According to DFT-PBEsol, the point defect V_Pd⁰ (site 2 of 3) in Fe₄PtPd₃ (space group Cmmm) (32-atom supercell) has an average displacement of first-nearest-neighbor atoms away from the defect site of -0.040 angstrom and a largest displacement of a host atom of 0.068 angstrom.
At the TM level, KNdW₂O₈ (space group C2/m) (remark: doubtful) shows a computed largest spacing between adjacent energy levels near the Fermi level of 1.489 eV and a computed energy of the lowest unoccupied state relative to the highest occupied state of 1.489 eV.
At the N12 level, the (110) facet of TaRuAu (space group I4mm) (11.7-Å-thick slab) shows a WF of 4.48 eV.
At the DFT-PBEsol level, Cd substituting for Sc in ScGaAlInN4 (space group Pm) (1 in 4) shows a total spin magnetic moment of the cell of 1 μB and a largest atomic spin magnetic moment of 0.274 μB.
At the HSE12s level, a sheet of P2S3 (space group Pmn21) (3 layers) shows a computed lowest direct band-gap energy E_dir of 3.456 eV.
At the SevenNet-0 (machine-learned potential) level, Pt₄Cu₃Sn (space group I4/mmm) shows a frequency of the lowest Γ-point optical mode (negative values denote imaginary frequencies) of 62.20 cm^-1.
According to WC, the (112̄0) facet of BaSrSeTe (space group R3m) (9.3-Å-thick slab) (remark: doubtful: it includes the strain energy of another functional's geometry) has a surface energy per unit area of 0.60 J/m^2.
At the HISS level, PtAg2 (space group P-3m1) shows a near-Fermi-level density of states (DOS, window half-width ≈ 0.2 eV) of 0.280 states/eV per atom and a Fermi velocity averaged over the Fermi surface of 11.37 10⁵ m/s.
At the SevenNet-l3i5 (machine-learned potential) level, La₄Ti₂Zn₂Bi₃AsO₄ (space group Fmm2) shows a ΔH_f of -1.69 eV per atom.
According to DFT-PBEsol, the (100) surface of ScIn3GaN5 (space group Imm2) (6.9 Å film) (remark: doubtful: the cells may differ in a second way, such as a distortion that only some of them made, so their differences needn't come from the stated change) has a computed lowest direct band-gap energy E_dir of 0.805 eV.
At the DFT-PBEsol level, the point defect Sn_As (site 3 of 3) in Y₂CoNi₃As₄ (space group C222) (1-in-12 replacement) (remark: doubtful: it relaxed to a cell whose proportions differ from the given one's by over 8%) shows a substitutional energy of 0.94 eV.
According to HISS, the point defect Vac_V⁰ (next to 4 Co and 4 V) in V₅Co (space group Cmmm) (36-atom supercell) has a near-Fermi-level density of states (DOS, window half-width ≈ 0.4 eV) of 0.653 states/eV per atom.
According to HISS, NaSrCuF₆ (space group P312) has a computed energy of the lowest unoccupied state relative to the highest occupied state of 5.077 eV and a largest atomic spin magnetic moment of 1.363 μB.
According to DFT-PBEsol, the point defect Ga_Sc (site 2 of 2) in Sc₂S₃ (space group Fddd) (1-in-16 replacement) has a substitutional energy of 4.15 eV.
According to DFT-PBEsol, the (112̄0) facet of MgBeZn₂Te₄ (space group P3m1) (4.2-Å-thick slab) has a surface energy per unit area of 0.26 J/m^2.
At the DFT-PBEsol level, a (112̄0) thin film of KIrS₂ (film thickness ~11 Å, plane indexed on the ordered lattice, Cs replacing the outermost K atoms) shows an ionization energy of 2.73 eV.